According to LAK on r2SCAN geometries, a Ga atom (bonded to 4 O; 2.83 Å from the defect) at an O vacancy (charge +2; the missing O was bonded to 1 In, 2 Ga and 1 Zn; nearest metals In at 2.4 Å, Ga at 2.5 Å, Zn at 2.7 Å, Ga at 2.8 Å and Zn at 3.2 Å) in amorphous In-Ga-Zn oxide (In:Ga:Zn = 1:4:1) (remark: such values missed their lab check; a learned potential made the glass; includes a lasting rearrangement of the glass) has a quadrupole coupling C_Q of ⁷¹Ga of 15.9 MHz.